- LaP5O14 [P21/c]: hybrid DFT (HSE06) calculated minimum direct band gap 7.57 eV
- NaV3O8 [P21/m]: hybrid DFT (HSE06) calculated minimum direct band gap 3.60 eV
- K4Na14Ba9O18 [C2/m]: hybrid DFT (HSE06) calculated minimum direct band gap 4.04 eV
- CaY2Be2P4ON10 [Cmm2]: hybrid DFT (HSE06) calculated minimum direct band gap 4.63 eV, calculated band gap including spin-orbit coupling 4.46 eV
- BaCaSi2N4 [Pbcm]: r2SCAN+rVV10 calculated minimum direct band gap 2.80 eV
- BaAlGeN3 [Cc]: hybrid DFT (HSE06) calculated minimum direct band gap 4.18 eV, calculated band gap including spin-orbit coupling 4.18 eV, density 5.68 g/cc, energy above the convex hull of competing phases 19 meV atom⁻¹
- Zn2SeS [R3m]: DFT (r2SCAN) calculated minimum direct band gap 2.03 eV, calculated band gap including spin-orbit coupling 1.93 eV
- Ca3Ga2As2S2 [R-3m]: hybrid DFT (HSE06) calculated minimum direct band gap 1.14 eV, calculated band gap including spin-orbit coupling 0.94 eV
- CuV2O6 [Pbam]: hybrid DFT (HSE06) calculated minimum direct band gap 3.74 eV, density 3.32 g/cc, energy above the convex hull of competing phases 16 meV atom⁻¹
- BaZnO2 [P3121]: hybrid DFT (HSE06) calculated minimum direct band gap 4.00 eV, calculated band gap including spin-orbit coupling 3.97 eV, density 5.79 g/cc, energy above the convex hull of competing phases -16 meV atom⁻¹
- Ag2Au4Ga3Al3O12 [Pc]: hybrid DFT (HSE06) calculated minimum direct band gap 2.56 eV, calculated band gap including spin-orbit coupling 2.25 eV, density 7.30 g/cc, energy above the convex hull of competing phases 171 meV atom⁻¹
- Sr5Bi2Te2 [R3]: hybrid DFT (HSE06) calculated minimum direct band gap 1.72 eV, calculated band gap including spin-orbit coupling 1.26 eV
- CsNa4LiLu10O18 [C2/m]: hybrid DFT (HSE06) calculated minimum direct band gap 5.65 eV
- Zn2P2Se6 [R-3]: hybrid DFT (HSE06) calculated minimum direct band gap 2.54 eV, density 4.30 g/cc, energy above the convex hull of competing phases 3 meV atom⁻¹
- Sn3Sb2SeI4 [R3m]: hybrid DFT (HSE06) calculated minimum direct band gap 0.68 eV
- BiMg2VO6 [Pnma]: hybrid DFT (HSE06) calculated minimum direct band gap 4.61 eV, calculated band gap including spin-orbit coupling 4.31 eV